| compound | symmetry | case | functional | remark | result |
|---|---|---|---|---|---|
| FePt4Pd4 | I4/mmm | - | SOGGA | - | density of states within about 0.2 eV of the Fermi level 1.003 states/eV per atom; spin polarisation near the Fermi level -7.22 %; largest spin moment on one atom 3.285 μB |
| MoRuIrO6 | P-3m1 | P-3m1 order with 0% unlike pairs | optPBE-vdW | - | net moment 0.2 μB/atom |
| HfMo2Se2Te4 | P3m1 | - | rVV10 | without LO-TO splitting | top optical phonon 265 cm-1 |
| rhombohedral Na2CaBe2F8 | R-3m | - | HSE | - | mean electron mass 0.58 m_e |
| rhombohedral lithium metagallate | R-3m | - | MS2 | - | mean electron mass 0.33 m_e |
| tetragonal BaPb2GaO4F | I4/mcm | - | GGA-PBEsol | - | hole mass (harmonic mean over directions) 0.668 m_e |
| AgAlGeO4 | I-4 | +2.4% biaxial strain in the (001) plane, other dimensions held | r²SCAN | - | mean distance to the nearest neighbour 1.834 Å; shortest distance from Al to its first shell of neighbours 1.749 Å; longest distance from Al to its first shell of neighbours 1.795 Å |
| Cu2CdO4 | I41/a | - | HSE | - | lattice constant a 5.698 Å; lattice constant c 9.296 Å; density 6.680 g/cm³; mean distance to the nearest neighbour 1.903 Å; shortest distance from Cu to its first shell of neighbours 1.823 Å; longest distance from Cu to its first shell of neighbours 1.826 Å |
| tetragonal carbon diselenide | P42/mnm | sheared by +0.75% between the [110] and [001] axes | r2SCAN+D3(BJ) | - | calculated band gap 2.5 eV |
| rhombohedral LiSc2NbO6 | R3 | - | MACE-MPA-0 (machine-learned potential) | - | shear modulus (Hill average) 58.23 GPa; Young's modulus (Hill average) 144.3 GPa; elastic constant C11 211.2 GPa; elastic constant C12 83.66 GPa; elastic constant C13 34.57 GPa; elastic constant C33 136.8 GPa |
| orthorhombic elemental sulfur | Cmcm | at 6 GPa | rev-vdW-DF2 | - | mean electron mass 0.43 m_e |
| tetragonal MnPd8 | I4/mmm | -0.5% (110) biaxial strain | GGA-PBEsol | - | volume 14 Å³/atom |
| MoC | P-6m2 | on the lattice of VC | TPSS | - | density of states within about 0.2 eV of the Fermi level 0.190 states/eV per atom; mean Fermi velocity 6.522 10⁵ m/s |
| tetragonal Co2MnPd | P4/nmm | - | r²SCAN | doubtful | lowest optical phonon at the zone centre (negative if imaginary) 88.26 cm⁻¹ |
| orthorhombic Y5ScRh3Pd3 | Imm2 | - | HSE | - | calculated band gap 0.0 eV |
| tetragonal Ti4Fe5Ga | P4/mmm | - | HSE | doubtful: it includes the strain energy of another functional's geometry | energy of formation 0.1 eV/atom |
| cubic Rb2LiNF6 | Fm-3m | - | GGA-PBEsol | - | mean electron mass 1.81 m_e |
| ScMn2 | Fd-3m | - | GGA-PBEsol | doubtful | net moment 0.1 μB/atom |
| Nb3MoRu2 | P4/mmm | -1.5% uniaxial strain along [001] | r²SCAN | - | calculated band gap 0.0 eV |
| orthorhombic Y4PtAl3 | Pmm2 | - | LDA | - | density of states within about 0.2 eV of the Fermi level 0.863 states/eV per atom |
| orthorhombic lanthanum gallium oxide | Imma | - | WC | - | energy of formation -2.9 eV/atom |
| rhombohedral CaLaIr3Rh | R-3m | - | PET-MAD-S 1.6 (machine-learned potential) | - | bulk modulus 155 GPa |
| monoclinic C24H16 | P21 | at 8 GPa | rVV10 | doubtful: the gap is so narrow that the bands may be inverted | hole mass (harmonic mean over directions) 1.002 m_e |
| trigonal carbon bisulfide | P-3m1 | - | SCAN | - | density of states within about 0.2 eV of the Fermi level 0.348 states/eV per atom; mean Fermi velocity 7.601 10⁵ m/s |
| orthorhombic InAl7N2P6 | Pmm2 | uniaxially strained by +2.4% along [010] | r2SCAN-L | - | volume 18 Å³/atom |
| rhombohedral AlAgF6 | R-3 | - | GGA-PBEsol | doubtful: a missing or small moment may come from starting with too little spin, or none | energy of formation -2.1 eV/atom |
| cubic Ru2FeAl | Fm-3m | ferromagnetic alignment | r²SCAN | - | calculated band gap 0.0 eV |
| triclinic Ba10N4SeS3 | P1 | - | GGA-PBEsol | - | calculated smallest direct gap 0.743 eV |
| Ir5Ni3 | I-4m2 | -2.4% biaxial strain in the (001) plane, other dimensions held | r2SCAN+rVV10 | - | density of states within about 0.2 eV of the Fermi level 1.400 states/eV per atom |
| tetragonal Tl2CdPbS4 | I-42m | - | r²SCAN | - | lattice constant a 7.877 Å; lattice constant c 6.837 Å; density 6.706 g/cm³; mean distance to the nearest neighbour 2.739 Å |
| cubic yttrium monoselenide | Pm-3m | - | GGA-PBEsol | - | density of states within about 0.2 eV of the Fermi level 0.922 states/eV per atom; mean Fermi velocity 3.960 10⁵ m/s |
| rhombohedral RuBi2AlO6 | R-3 | - | GGA-PBEsol | without LO-TO splitting | top optical phonon 676 cm-1 |